DFT results

optB88-vdW gives the (110) surface of TiNb2 [I4/mmm] (11.5 Å film) (remark: doubtful: it includes the strain energy of another functional's geometry) a surface energy of 2.14 J m-2.